First-principles data

HSE06 with spin-orbit coupling run on BiSbTe3 (#160) finished: theoretical electronic band gap = 0.1 eV
DD-r2SCANH with spin-orbit coupling run on RbPbBr3 (rubidium lead tribromide) (#62) finished: theoretical electronic band gap = 4.1 eV